{"formula": "Cd2Zn4S3Se3", "sg": "P3m1", "case": "ε_biax = +1% in the (10-10) plane, all other strains zero", "xc": "DFT-r2SCAN", "remark": "without LO-TO splitting", "highest-frequency Γ mode without LO–TO splitting [cm-1]": 317}
{"formula": "Ti3Au intermetallic", "sg": "P4/mmm", "case": "+2% (001) biaxial strain", "xc": "DFT-PBEsol", "remark": "without LO-TO splitting", "highest-frequency Γ mode without LO–TO splitting [cm-1]": 296}
{"formula": "titanium indium nitride (Ti3InN)", "sg": "Cmmm", "xc": "DFT-PBEsol", "remark": "without LO-TO splitting", "highest-frequency Γ mode without LO–TO splitting [cm-1]": 679}
{"formula": "Cd3Se2Te", "sg": "P3m1", "case": "+1.5% (0001) biaxial strain", "xc": "DFT-HSE06", "remark": "without LO-TO splitting", "highest-frequency Γ mode without LO–TO splitting [cm-1]": 192}
{"formula": "Ge3Sn6C", "sg": "R3m", "case": "at a pressure of 3 GPa", "xc": "DFT-r2SCAN", "remark": "without LO-TO splitting", "highest-frequency Γ mode without LO–TO splitting [cm-1]": 551}
{"formula": "CsSiH3", "sg": "P21/m", "xc": "DFT-PBEsol", "remark": "without LO-TO splitting", "highest-frequency Γ mode without LO–TO splitting [cm-1]": 1877}
{"formula": "cesium erbium sulfide (CsErS2)", "sg": "R-3m", "case": "+1.2% (0001) biaxial strain", "xc": "DFT-PBEsol", "remark": "without LO-TO splitting", "highest-frequency Γ mode without LO–TO splitting [cm-1]": 254}
{"formula": "BaHfS3 (barium hafnium sulfide)", "sg": "C2/m", "xc": "DFT-PBEsol", "remark": "without LO-TO splitting", "highest-frequency Γ mode without LO–TO splitting [cm-1]": 369}